Simulation summary

| compound | symmetry | system | experiment | theory | remark | result |
|---|---|---|---|---|---|---|
| YbPdCu4 | F-43m | - | - | MACE-MPA-0 (machine-learned potential) | - | lowest optical phonon frequency at Γ (imaginary shown as negative) 72.33 cm⁻¹ |
| rutile RuO2 | - | shear strain of +1.8% between the [110] and [001] directions | unstrained RuO2 (P42/mnm): plasma energy = 5.22 eV (Drude term of Drude-Lorentz fit, bulk) | DFT (PBEsol) | - | orientationally averaged unscreened plasma frequency 3.620 eV; product of resistivity and electron mean free path, averaged over directions 11.91 10⁻¹⁶ Ω m²; E_strain 1.195 meV per atom; shear component of the stress tensor 2.077 GPa |
| SrAl2P2 | P63/mmc | - | - | r2SCAN meta-GGA | - | C13 33.82 GPa; C33 139.7 GPa; C44 46.24 GPa; polycrystalline Poisson's ratio ν (Hill average) 0.212; longitudinal wave velocity of the polycrystalline aggregate 6.758 km/s; aggregate shear-wave velocity VS 4.083 km/s |
| MgPb2SnS4 | P2/m | +2.4% strain applied along the [100] axis | - | PET-OMat-S (machine-learned potential) | - | cell volume per atom 24.5 Å³/atom |
| CdSn | Pm-3m | - | - | r2SCAN meta-GGA | without LO-TO splitting | highest Γ-point phonon frequency 79 cm⁻¹ |
| YTl2BiS4 | P2/m | - | - | evGW0@r2SCAN | - | computed energy band gap 1.37 eV |
| ThCdNAs | R-3m | -1.5% uniaxial strain along [11-20] | - | r2SCAN meta-GGA | - | E_strain 1.859 meV per atom; applied uniaxial stress (σ > 0 for tension) -1.904 GPa |
| GeSn2Se6 | C2/m | - | - | DFT-LDA | doubtful: it includes the strain energy of another functional's geometry | formation energy -0.25 eV/atom |
| RuNiAg2 | Fm-3m | - | - | LDA (VWN) | - | N(E) within ~0.2 eV of EF 0.749 states/eV per atom; Fermi-surface average of vF 2.598 10⁵ m/s; spin polarisation of the electronic states near the Fermi level -44.03 %; maximum atom-resolved spin moment 1.375 μ_B |
| Ca2CdTeO6 | R3 | - | - | r2SCAN-L | doubtful | hole conductivity effective mass (directional harmonic mean) 2.829 m_0 |
| ZnNiP | I4/mmm | - | - | HSE06 hybrid DFT | - | computed energy band gap 0.00 eV |
| WRu5 | P-62m | - | - | DFT (PBEsol) | - | cell volume per atom 13.7 Å³/atom |